crystal; space group; case; method; remark; result
HfMoCN; P3m1; -; rSCAN; doubtful: it includes the strain energy of another functional's geometry; ΔHf -0.76 eV atom⁻¹
K2NaAsCl6; Fm-3m; at 2 GPa; PBE; -; volume 26.3 Å³/atom
HgZn5S6; P3m1; -; vdW-DF-cx; doubtful: it includes the strain energy of another functional's geometry; ΔHf -0.74 eV atom⁻¹
tetragonal PbTiO₃; P4mm, tetragonal; -; PBE; -; computed bandgap 1.69 eV